| Crystal | Space group | Case | Functional | Result |
|---|---|---|---|---|
| vapor-phase conversion of Al(CH3)2Cl and SiH2Cl2 into Al(CH3)Cl2 and SiH2ClCH3 by exchange of ligands | - | - | ωB97X-D3(BJ) | d(Al-C) for the reacting bond of reactant 1 1.94 Å; Al-C Mayer BO (reacting bond, reactant 1) 1.10; Al partial charge in the first reactant (Hirshfeld scheme) 0.58 e; length of the reacting Si–Cl bond in the second reactant 2.04 Å; Mayer bond order of the second reactant's reacting silicon–chlorine bond 1.18; Si Hirshfeld charge (reactant 2) 0.35 e |
| gaseous Al(CH3)2Cl | - | - | PBE0-D3(BJ) | Al-C bond length (central atom to ligand) 1.941 Å; Al-Cl bond length (central atom to ligand) 2.114 Å; partial charge on the central Al from intrinsic atomic orbitals 1.14 e; q(Al) from Bader analysis, central atom 2.31 e |
| the product complex of the gas-phase ligand exchange Ta(CH3)3Cl2 + AlH3 → TaH(CH3)2Cl2 + AlH2(CH3) | - | singlet | ωB97X-D3(BJ) | d(Al–C) for the bond formed by the reaction 1.94 Å; aluminum-carbon bond order from Mayer analysis for the bond that the reaction forms 1.12 |
| product complex of the vapor-phase ligand redistribution Al(CH3)2Cl + Zn(C2H5)2 → Al(C2H5)(CH3)Cl + Zn(C2H5)(CH3) | - | spin singlet | ωB97X-D3(BJ) | length of the Al–C bond that is cleaved in the reaction 2.15 Å; Mayer bond order (MBO) of the Al–C bond cleaved during the reaction 0.52; length of the Zn–C bond that is cleaved in the reaction 2.99 Å; Mayer bond order (MBO) of the Zn–C bond cleaved during the reaction 0.03; d(Al–C) for the bond formed by the reaction 1.97 Å; aluminum-carbon bond order from Mayer analysis for the bond that the reaction forms 1.02 |
| transition state of the gas-phase ligand exchange Rh(C2H4)2Cp + AlCl3 → Rh(C2H4)2Cl + AlCpCl2 | - | singlet pathway, elementary step 1 of 2 | ωB97X-D3(BJ) | d(Al–C) for the bond formed by the reaction 2.03 Å; aluminum-carbon bond order from Mayer analysis for the bond that the reaction forms 0.79 |
| intermediate in the gas-phase ligand-exchange reaction Ga(CH3)3 + AlH3 → GaH(CH3)2 + AlH2(CH3) | - | singlet spin state, old bonds retained alongside the new | ωB97X-D3(BJ) | d(Al–C) for the bond formed by the reaction 2.10 Å; aluminum-carbon bond order from Mayer analysis for the bond that the reaction forms 0.67 |
| the reactant complex of the gas-phase ligand exchange NiCp2 + AlH3 → NiHCp + AlH2Cp | - | triplet | ωB97X-D3(BJ) | d(Al–C) for the bond formed by the reaction 2.80 Å; aluminum-carbon bond order from Mayer analysis for the bond that the reaction forms 0.21 |
| gaseous AlEt2 | - | name: diethylaluminium | ωB97X-D3(BJ) | Al–C distance (center to ligand) 1.976 Å; ∠C–Al–C 116 deg |
| transition state of the gas-phase ligand exchange Pt(MeCp)(CH3)3 + AlCl3 → Pt(CH3)3Cl + Al(MeCp)Cl2 | - | singlet pathway, elementary step 1 of 2 | ωB97X-D3(BJ) | d(Al–C) for the bond formed by the reaction 2.09 Å; aluminum-carbon bond order from Mayer analysis for the bond that the reaction forms 0.62 |
| Ir | Fm-3m | Al-C pair (Al on Ir's site and interstitial C), 108-site supercell | r²SCAN | Al–C interatomic distance (most energetically favourable geometry identified) 3.40 Å |
| gaseous AlMe2(NiPr2)⁺ | - | doublet, cation of: (diisopropylamido)dimethylaluminium | ωB97X-D3(BJ) | Al–C distance (center to ligand) 1.926 Å; Al-N internuclear distance 1.933 Å; ∠C–Al–C 136 deg; C–Al–N valence angle 112 deg |
| the transition state of the gas-phase reaction Al(CH3)3 + Si(NH2)4 → Al(CH3)2(NH2) + Si(CH3)(NH2)3 | - | singlet path; second reactant: a molecular model of an amino group; surface modeled: silicon nitride | ωB97X-D3(BJ) | distance between the Al and C atoms of the bond being broken 2.08 Å; Al-C Mayer bond order (breaking bond) 0.68; distance between the Si and N atoms of the bond being broken 1.92 Å; Si-N Mayer bond order (breaking bond) 0.78; bond-forming Al···N distance 1.93 Å; Mayer bond order (MBO) of the Al–N bond being formed 0.64 |
| gaseous AlEt2⁻ | - | singlet, anion of: diethylaluminium | ωB97X-D3(BJ) | Al–C distance (center to ligand) 2.049 Å; ∠C–Al–C 97 deg |
| intermediate in the gas-phase ligand-exchange reaction AlH(CH3)2 + AlCl3 → AlH(CH3)Cl + Al(CH3)Cl2 | - | singlet spin state, old bonds retained alongside the new | ωB97X-D3(BJ) | d(Al–C) for the bond formed by the reaction 2.05 Å; aluminum-carbon bond order from Mayer analysis for the bond that the reaction forms 0.72 |
| pre-reaction complex of the gas-phase ligand exchange Rh(CH2CHCH2)3 + AlCl3 → Rh(CH2CHCH2)2Cl + Al(CH2CHCH2)Cl2 | - | spin singlet | ωB97X-D3(BJ) | d(Al–C) for the bond formed by the reaction 2.13 Å; aluminum-carbon bond order from Mayer analysis for the bond that the reaction forms 0.64 |
| the transition state of the gas-phase protolysis Al(CH3)3 + CH3CH(CH3)OH → Al(CH3CH(CH3)O)(CH3)2 + CH4 | - | singlet path | ωB97X-D3(BJ) | distance between the Al and C atoms of the bond being broken 2.14 Å; Al-C Mayer bond order (breaking bond) 0.66; distance between the H and O atoms of the bond being broken 1.19 Å; H-O Mayer bond order (breaking bond) 0.47; bond-forming Al···O distance 1.88 Å; Mayer bond order (MBO) of the Al–O bond being formed 0.60 |
| gaseous AlMe(SiMe3)⁺ | - | singlet, cation of: methyl(trimethylsilyl)aluminium | ωB97X-D3(BJ) | Al–C distance (center to ligand) 1.912 Å; Al-Si internuclear distance 2.480 Å; C–Al–Si valence angle 180 deg |
| vapor-phase conversion of Al(CH3)3 and Si2H6 into AlH(CH3)2 and CH3SiH2SiH3 by exchange of ligands | - | - | ωB97X-D3(BJ) | d(Al-C) for the reacting bond of reactant 1 1.96 Å; Al-C Mayer BO (reacting bond, reactant 1) 1.05; Al partial charge in the first reactant (Hirshfeld scheme) 0.59 e; length of the reacting Si–H bond in the second reactant 1.49 Å; Mayer bond order of the second reactant's reacting silicon–hydrogen bond 0.95; partial atomic charge (Hirshfeld) on the reacting silicon of the second reactant 0.2 e |
| gaseous Al(Me-amd)(C2H5)2 | - | Me-amd: N,N'-dimethylacetamidinate | PBE0-D3(BJ) | Al-C bond length (central atom to ligand) 1.97 Å; Al-N bond length (central atom to ligand) 1.941 Å; partial charge on the central Al from intrinsic atomic orbitals 1.12 e; q(Al) from Bader analysis, central atom 2.37 e |
| gaseous AlMeBr2⁺ | - | doublet, cation of: dibromo(methyl)aluminium | ωB97X-D3(BJ) | Al-C internuclear distance 1.902 Å; Al–Br distance (center to ligand) 2.291 Å; ∠Br–Al–Br 79 deg; min ∠Br-Al-C 140 deg; max. bond angle Br-Al-C 141 deg |